compound & system & functional & remark & result \\
\hline
N in an interstitial site at the commensurate NiAl(110)/3C-SiC(111) interface with Si termination on the SiC side & 1.16 nm² of interface per solute atom, surface cell ratio 10:14, relative rotation 10.9°, residual SiC strain 1.4% / -0.6% & RPBE & not checked against measurements; an idealized interface, with no sites tried inside the SiC & segregation energy from an interstitial site in bulk NiAl (negative if bound) (most stable site) -2.67 eV \\
interstitial H at the Σ5 (210)[001] symmetric tilt grain boundary in CsCl-type NiAl & most stable interstitial site, one solute atom per 0.73 nm² & r²SCAN & not checked against measurements & segregation energy from an interstitial site in bulk NiAl (negative if bound) -0.69 eV \\
NiAl(110) / TaN(0001) (WC type, Ta-terminated) coincidence interface containing interstitial B & 1.51 nm² of interface per solute atom, surface cell ratio 13:20, relative rotation 16.1°, residual TaN strain 1.5% / -0.6% & RPBE & not checked against measurements; an idealized interface, with no sites tried inside the TaN & segregation energy from an interstitial site in bulk NiAl (negative if bound) (most stable site) -3.05 eV \\
fluorine interstitial at the coincident-site interface joining NiAl(110) to the O-terminated α-quartz-type SiO2(0001) face & 1.74 nm² of interface per solute atom, surface cell ratio 15:8, relative rotation 30°, residual SiO2 strain 2.9% / 0.8% & r²SCAN & not checked against measurements; an idealized interface, with no sites tried inside the SiO2; the partner has distorted & segregation energy from an interstitial site in bulk NiAl (negative if bound) (most stable site) -4.24 eV \\
interstitial O at the coincidence interface of NiAl(110) with bcc Ta(110) & energetically preferred interstitial position, 0.70 nm² per solute atom, surface-cell ratio 2:3, rotation angle 0°, 0.1% and 0.1% strain applied to Ta & r²SCAN & not checked against measurements; an idealized interface, with no sites tried inside the Ta & segregation energy from an interstitial site in bulk NiAl (negative if bound) -3.81 eV \\
interstitial O at the NiAl(110)/Ru(0001) coincidence interface & energetically preferred interstitial position, 0.93 nm² per solute atom, surface-cell ratio 8:15, rotation angle 30°, -0.2% and -2.2% strain applied to Ru & r²SCAN & not checked against measurements; an idealized interface, with no sites tried inside the Ru & segregation energy from an interstitial site in bulk NiAl (negative if bound) -0.72 eV \\
interstitial O at the coincidence interface of NiAl(110) with two sheets of graphene & 1 solute atom/1.04 nm², supercell matching 9:20 surface cells, rotation θ = 30°, ε(graphene) = 0.8%, -1.2% & r2SCAN+rVV10 & not checked against measurements; an idealized interface, with no sites tried inside the graphene & segregation energy from an interstitial site in bulk NiAl (negative if bound) (most stable site) -2.62 eV \\